First-principles data

| crystal | case | theory | remark | frozen-atom removal energy (to take neutral MoCl far away with every atom frozen) [eV] |
|---|---|---|---|---|
| clean Mo(110) surface after addition of 1.2 Cl/nm² | recoil ejection of MoCl from the surface, kick along the outward normal to the group MoCl as a whole with ligands that it shared with its neighbours, which has 10 Mo-Mo and 2 Cl-Mo bonds to the surface and whose Mo lies 1.92 Å below the highest atom, 0.84 nm² cell at 0 K | r2SCAN meta-GGA | this method missed its lab check on differences between elements' cohesive energies | 8.23 |